First-principles data

- Mo4Co3 in Cmmm: HSE near-Fermi-level density of states (DOS, window half-width ≈ 0.4 eV) 0.660 states/eV per atom
- Pd5Al3 in Pbam, point defect Cd_Pd (next to 6 Al and 7 Pd), 5% Cd: optB86b-vdW near-Fermi-level density of states (DOS, window half-width ≈ 0.4 eV) 0.349 states/eV per atom
- Zr4NbN5 in R-3m, neutral point defect V_N (site 3 of 3), 30-atom cell: r²SCAN near-Fermi-level density of states (DOS, window half-width ≈ 0.4 eV) 0.341 states/eV per atom
- TiTa2V3C3 in P3m1, Fe substituting for V (site 1 of 3), 1 in 12: WC near-Fermi-level density of states (DOS, window half-width ≈ 0.4 eV) 0.633 states/eV per atom
- Ni2PdSn4 in C2/m: GGA-PBEsol near-Fermi-level density of states (DOS, window half-width ≈ 0.4 eV) 0.364 states/eV per atom
- YSc4Hf in Amm2, point defect Zr_Y, 1 in 6: HSE near-Fermi-level density of states (DOS, window half-width ≈ 0.4 eV) 1.113 states/eV per atom
- Ge5Si4C in Imm2, neutral Si vacancy (site 2 of 4), 50-atom cell: r²SCAN+SOC (remark: doubtful: the average over energy may be far from the value at the Fermi level itself, and can even change the other way) near-Fermi-level density of states (DOS, window half-width ≈ 0.4 eV) 0.088 states/eV per atom
- Rh2Pt9Au in P4/mmm, point defect Zn_Rh, 1 in 4: vdW-DF2 near-Fermi-level density of states (DOS, window half-width ≈ 0.4 eV) 1.550 states/eV per atom
- MnPdTe in R3m, point defect Mg_Mn, 1 in 8: GGA-PBEsol near-Fermi-level density of states (DOS, window half-width ≈ 0.4 eV) 0.264 states/eV per atom, electron spin polarization in an energy window around E_F -13.62 %, total spin magnetic moment of the cell 4.914 μ_B, maximum site-projected spin moment 4.198 μ_B
- Hf2RuAl3 in R-3m, neutral point defect V_Al, 24-atom cell: GGA-PBEsol near-Fermi-level density of states (DOS, window half-width ≈ 0.4 eV) 0.829 states/eV per atom
- Ba4Pt4In2SnPbGe8 in I4mm: HSEsol near-Fermi-level density of states (DOS, window half-width ≈ 0.4 eV) 0.282 states/eV per atom, ΔE_mix vs. P4mm Ba2Pt2InSnGe4 and P4mm Ba2Pt2InPbGe4 0.231 meV/atom
- LaIrIn4 in Pmma: GGA-PBEsol (remark: doubtful: the average over energy may be far from the value at the Fermi level itself, and can even change the other way) near-Fermi-level density of states (DOS, window half-width ≈ 0.4 eV) 0.418 states/eV per atom
- TiRuPtAl in P4mm, Zr substituting for Ti, 1 in 8: GGA-PBEsol near-Fermi-level density of states (DOS, window half-width ≈ 0.4 eV) 0.581 states/eV per atom
- Y8Ge3PS4 in R-3m, neutral point defect P_i, 32-atom cell: r²SCAN near-Fermi-level density of states (DOS, window half-width ≈ 0.4 eV) 0.227 states/eV per atom
- Ti2Si3Nb2C7 in Cm, point defect Mo_Nb (site 2 of 2), 1 in 6: r²SCAN+SOC near-Fermi-level density of states (DOS, window half-width ≈ 0.4 eV) 0.296 states/eV per atom
- Ge10Si5C in P1, neutral point defect V_Si (site 1 of 5), 32-atom cell: GGA-PBEsol (remark: doubtful: it relaxed to a cell whose proportions differ from the given one's by over 8%) near-Fermi-level density of states (DOS, window half-width ≈ 0.4 eV) 0.144 states/eV per atom
- CaHf2Ir2 in I4/mmm: r²SCAN near-Fermi-level density of states (DOS, window half-width ≈ 0.4 eV) 0.580 states/eV per atom
- Sc4Zn3Si in R-3m, neutral Zn vacancy (next to 8 Sc and 6 Zn), 32-atom cell: r²SCAN near-Fermi-level density of states (DOS, window half-width ≈ 0.4 eV) 0.701 states/eV per atom
- SnGe13 in Imm2, neutral Ge vacancy (site 1 of 7), 28-atom cell: BEEF-vdW near-Fermi-level density of states (DOS, window half-width ≈ 0.4 eV) 0.172 states/eV per atom
- RuCu3Al8 in Pm-3m, neutral point defect Al_Cu, 24-atom cell: r²SCAN near-Fermi-level density of states (DOS, window half-width ≈ 0.4 eV) 0.372 states/eV per atom
- Sr2FeNiO6 in Fm-3m: HSE near-Fermi-level density of states (DOS, window half-width ≈ 0.4 eV) 0.136 states/eV per atom, maximum site-projected spin moment 3.322 μ_B
- V5B6 in Cmmm, point defect Mn_V (site 2 of 3), 1 in 20: r²SCAN near-Fermi-level density of states (DOS, window half-width ≈ 0.4 eV) 0.362 states/eV per atom, electron spin polarization in an energy window around E_F 4.42 %, total spin magnetic moment of the cell 2.571 μ_B, maximum site-projected spin moment 2.394 μ_B
- FeRh4AuGa2 in P4/mmm, neutral point defect Fe_Au, 32-atom cell: r²SCAN near-Fermi-level density of states (DOS, window half-width ≈ 0.4 eV) 0.524 states/eV per atom, electron spin polarization in an energy window around E_F -15.54 %, total spin magnetic moment of the cell 23.05 μ_B, maximum site-projected spin moment 3.402 μ_B
- Hf2Pt9Ga in P4/mmm: N12 near-Fermi-level density of states (DOS, window half-width ≈ 0.4 eV) 0.393 states/eV per atom